DFT results

According to r2SCAN on HSE06 geometries, F on O's site next to Ti on Hf's site in monoclinic HfO2 [P21/c] (charge 0, spin 1/2, on the O site with 3 Hf at a mean 2.08 Å, about C1 symmetry, nucleus: F with 2 Hf at 2.12 to 2.24 Å and 1 Ti at 2.21 Å, part of the defect, 2.21 Å from the atom with the most spin) (remark: in a test radical the isotropic part was over 25% off the all-electron value) has an isotropic ¹⁹F hyperfine coupling constant of 14.7 MHz and a ¹⁹F dipolar hyperfine coupling T (A∥ = A_iso + 2T) of 12.8 MHz.